Ga$_{2}$SnF$_{8}$ in P-3m1, trigonal by r²SCAN => elastic tensor component C$_{11}$ 95.7 GPa, elastic tensor component C$_{12}$ 66.2 GPa, elastic tensor component C$_{13}$ 33.1 GPa, elastic tensor component C$_{33}$ 180 GPa, elastic tensor component C$_{44}$ 14.3 GPa, elastic tensor component C$_{14}$ -10.3 GPa
C$_{10}$H$_{14}$Cl$_{2}$CoN$_{2}$O$_{2}$ in P-1, triclinic by r2SCAN+rVV10 => elastic tensor component C$_{45}$ 0.4 GPa, elastic tensor component C$_{46}$ -1.1 GPa, elastic tensor component C$_{56}$ 1.0 GPa
C12H10Br2N2Zn in P-1 by r2SCAN+rVV10 => elastic tensor component C$_{44}$ 5.4 GPa, elastic tensor component C$_{55}$ 5.7 GPa, elastic tensor component C$_{66}$ 5.9 GPa, elastic tensor component C$_{14}$ 0.5 GPa, elastic tensor component C$_{15}$ 0.8 GPa, elastic tensor component C$_{16}$ -1.2 GPa
Au2SeBr3 in P-1 by r2SCAN+rVV10 => elastic tensor component C$_{45}$ -3.9 GPa, elastic tensor component C$_{46}$ -1.0 GPa, elastic tensor component C$_{56}$ -2.7 GPa